DFT results

GaInIr in P-62m was studied in DFT-r2SCAN, where its reflectivity (450 nm) equals 51 %, its reflectivity (550 nm) equals 60 %, its reflectivity (633 nm) equals 63 % and its reflectivity (650 nm) equals 63 %.

Pd4Sb in P-1 was studied in DFT-r2SCAN, where its volume per atom equals 16.1 Å³/atom.